First-principles data

MoS2 [P63/mmc], N migration by the interstitial mechanism, bulk 2H, charge -1
functional: r2SCAN meta-GGA
2D migration barrier in the (0 0 1) plane: 2.30 eV
upper bound on the 3D migration barrier: 3.13 eV

polar orthorhombic HfO₂, migration of the ruthenium interstitial, 1+ charge state, unpaired electrons: 1
functional: RPA+ on r2SCAN's orbitals
remark: this method missed its lab check
Em along [0 0 1]: 2.53 eV

C54 TiSi₂ [Fddd], vacancy-assisted diffusion of substitutional molybdenum on titanium sites
functional: r2SCAN meta-GGA
remark: In r2SCAN the search met a form with two or more host atoms on other elements' sites, 1.2 eV under the path's top
3D migration energy barrier Em: 5.07 eV

tetragonal SrTiO₃ [I4/mcm], migration of the cobalt interstitial, 2+ charge state, unpaired electrons: 1
functional: r2SCAN meta-GGA
remark: The search reached its limit of time before it had tried every likely hop, so a lower path is likelier than usual; If the spin changes on the way, to 3 unpaired electrons, the barrier in r2SCAN could be as low as 1.56 eV; If the spin changes on the way, to 3 unpaired electrons, the barrier in HSE06 could be as low as 1.48 eV
3D migration energy barrier Em: 1.70 eV

La2O3 [P-3m1], V migration by the interstitial mechanism, hexagonal, charge +5
functional: r2SCAN meta-GGA
remark: The lowest form's or the saddle's largest moves, in the smaller cell and then in HSE06, add up to over 0.8 Å, so HSE06's value is less sure
2D migration barrier in the (0 0 1) plane: 1.29 eV
upper bound on the 3D migration barrier: 2.72 eV

4H-SiC, migration of the nitrogen interstitial, 1- charge state
functional: RPA+ on r2SCAN's orbitals
remark: this method missed its lab check
migration energy barrier Em within the (0 0 1) plane: 2.52 eV

GaAs, migration of the bromine interstitial, 1- charge state
functional: r2SCAN meta-GGA
3D migration energy barrier Em: 0.82 eV

AlAs, vacancy-assisted diffusion of substitutional sulfur on arsenic sites, 2+ charge state
functional: r2SCAN meta-GGA
remark: The guest and the vacancy have formal charges of one sign, so they may repel, and be kept together only by the definition
3D migration energy barrier Em: 2.35 eV
maximum saddle-point energy of jumps in which the solute moves: 2.14 eV

GeO2, W migration by the interstitial mechanism, rutile, charge +3, unpaired electrons: 1
functional: HSE06 hybrid DFT
remark: this method missed its lab check
Em along [0 0 1]: 2.39 eV

CdTe, vacancy-assisted diffusion of substitutional calcium on cadmium sites, 2- charge state
functional: HSE06 hybrid DFT
3D migration energy barrier Em: 1.13 eV
maximum saddle-point energy of jumps in which the solute moves: 0.30 eV

Ge, migration of the aluminum interstitial, 1+ charge state
functional: HSE06 hybrid DFT
3D migration energy barrier Em: 1.19 eV

ordered ferroelectric Hf₀.₅Zr₀.₅O₂ [Pc], migration of the arsenic interstitial, 1- charge state
functional: r2SCAN meta-GGA
Em along [0 0 1]: 0.57 eV
upper-bound migration energy Em parallel to the (0 1 0) plane: 1.39 eV
upper bound on the 3D migration barrier: 2.20 eV